[PBEsol on HSE06 geometries] diamond-cubic germanium (Fd-3m), substitutional Al dopant neighboring a substitutional S dopant (Al_Ge–S_Ge), at the measured lattice, charge 0, spin 1/2, about C3v symmetry, nucleus: Ge with 4 Ge at 2.45 Å, 6.1 Å from the atom with the most spin, mean of 6 alike (remark: the cell is far too small for this state; sensitive to the k-mesh; the isotropic part lacks core polarization): a_iso(⁷³Ge) = -16.3 MHz, uniaxial part (A∥ − A_iso)/2 of the Ge-73 hyperfine tensor = -0.34 MHz